DFT results

1. Au solute at the bcc Mo Σ5 (001) twist grain boundary, areal solute density 1/0.99 nm⁻²: DFT-r2SCAN (remark: only its sign was checked against measurements) Rice-Wang change in the work of separation per solute atom (negative if embrittling) (solute at its most stable site on either fracture surface) -1.29 eV, change in the work of separation per area (solute at its most stable site on either fracture surface) -0.21 J/m²
2. chromium at the coincidence interface joining Ru(0001) to β-Si3N4(0001), A = 1.58 nm² per solute, coincidence lattice of 25:3 surface meshes, azimuthal rotation 30°, Si3N4 strained by 2.6% and 2.6%: DFT-PBEsol (remark: the same calculation in r2SCAN missed its lab check; an idealized interface, with no sites tried inside the Si3N4; the fracture surfaces are metastable; includes a transfer of charge that parted faces wouldn't have) Rice-Wang change in the work of separation per solute atom (negative if embrittling) (solute on the Si3N4 fracture surface) 0.72 eV